First-principles data

We ran HISS on N on Si's site near the interface of SiO2 on Si0.75Ge0.25(001) strained to Si (2.4 angstroms inside the Si₀.₇₅Ge₀.₂₅ from interface 1) (remark: one site in one model; shallow levels aren't counted; includes a wider rearrangement of the stack) and found that its thermodynamically stable charge state for E_F at the Si₀.₇₅Ge₀.₂₅ valence band maximum is 1 e and its favored charge state under n-type-limit conditions, E_F = E_C of Si₀.₇₅Ge₀.₂₅ is -1 e. We ran r2SCAN on r2SCAN+rVV10 geometries on a Cl atom (bonded to Ta of the surface; one of 2 alike) of reacted SOCl2 (split into OS (on Ta) and 2 × Cl (on Ta)) on clean, distorted cubic TaN(100) surface (adsorbate coverage of 0.65 per nm²) (remark: the thin slab distorts; the surface is metastable, as it has a lower form; other products may be lower) and found that its ground-state q_Bader(Cl) is -0.64 e, its Cl Bader charge (core-hole state, incl. hole charge) is 0.01 e and its Bader electrons gained by the adsorbate upon core-hole creation (overestimates the charge transfer) is 0.43.